Formula, Symmetry, Case, Method, Remark, Result
LiPd2Sn, Fm-3m, on the lattice of ZrPd2Sn, PET-MAD-S 1.6 (machine-learned potential), without LO-TO splitting, highest zone-center phonon 278 cm⁻¹
MgSc₂Si₂, P4/mbm, -, DFT-r2SCAN, doubtful, density of states within about 0.2 eV of the Fermi level 0.314 states/eV per atom
Ba2PtAu, Amm2, at 6 GPa, HSE12s, without LO-TO splitting, highest zone-center phonon 125 cm⁻¹
Pd₂Pt, Cmcm, -, DFT-PBEsol, -, volume 14.7 Å³ per atom
GaAg₂BTe₂Se₂, C2, -, PET-OMAD-S+D3(BJ) (machine-learned potential), -, volume 23.1 Å³ per atom
Pt₂CoMo, Cmcm, -, HISS, doubtful, volume 14.5 Å³ per atom
ordered Mg₀.₅Hg₀.₅Te, Pmn2₁, pressure: 1 GPa, DFT-r2SCAN, -, lowest optical phonon at the zone centre (negative if imaginary) 18.61 cm⁻¹
AlCuPdRh, F4̄3m, pressure: 12 GPa, SOGGA, -, density of states within about 0.2 eV of the Fermi level 0.280 states/eV per atom; mean Fermi velocity 6.160 10⁵ m/s
ordered Ba₀.₅Sr₀.₅PbO₂, Cmmm, -, DFT-PBEsol, -, shear modulus (Hill average) 43.95 GPa; Young's modulus (Hill average) 113.8 GPa; highest zone-centre vibration of the computed cell 403.6 cm⁻¹; Poisson's ratio (Hill average) 0.295; longitudinal speed of sound in a polycrystal 4.310 km/s; transverse speed of sound in a polycrystal 2.324 km/s
Sn₂ZrS₅Se, P3m1, -, rVV10, -, volume 24.0 Å³ per atom
InVTiC, P6̄m2, -, DFT-PBEsol, -, volume 13.8 Å³ per atom
Hf₂O, P4₂/mnm, -, DFT (LDA), -, density of states within about 0.2 eV of the Fermi level 0.449 states/eV per atom
AlBiTe₃, P2₁/m, -, PET-OMAD-S+D3(BJ) (machine-learned potential), -, lowest optical phonon at the zone centre (negative if imaginary) 21.76 cm⁻¹
Ca2PdAu, Fm-3m, -0.5% biaxial strain in the (110) plane, DFT-r2SCAN, without LO-TO splitting, highest zone-center phonon 216 cm⁻¹
Fe₂RuIrSr₂Ge₄, C222, -, HSEsol, doubtful, volume 18.2 Å³ per atom
CrMo3Ru2, R-3m, "+2.4% biaxial strain in the (11-20) plane, other dimensions held", DFT-PBEsol, without LO-TO splitting, highest zone-center phonon 364 cm⁻¹
Al₉Nb₂Mo, Fmmm, -, DFT-r2SCAN, -, formation energy -0.42 eV per atom
ZrNa₂O₃, C2/c, at the lattice parameters of Na₂TiO₃, DD-RSH-CAM, -, calculated smallest direct gap 7.593 eV
PbNb2O6, C2/m, -1.5% biaxial strain in the (001) plane, ωB97X, -, calculated band gap 8.76 eV
ordered La₂Pt₂Mg₀.₅Cd₀.₅, C2/m, -, DFT (LDA), doubtful: it includes the strain energy of another functional's geometry, formation energy -0.88 eV per atom
ordered Al₀.₅In₀.₅GaS₂Se, P1, +2.4% uniaxial deformation along [010], DFT-PBEsol, -, lowest optical phonon at the zone centre (negative if imaginary) 39.63 cm⁻¹
Mg3ZnS4, I-42m, -, DFT-HSE06, doubtful: it includes the strain energy of another functional's geometry, formation energy -1.39 eV per atom
CsCl-type CoZr, -, -, mTASK, not the ground state, magnetic moment 0.47 μB per atom
Na₂KPO₃S, Cm, -, HSE06+BSE, -, binding energy of the lowest direct exciton 1.091 eV; energy of the lowest bright exciton 4.651 eV; refractive index at 589 nm with excitons 1.807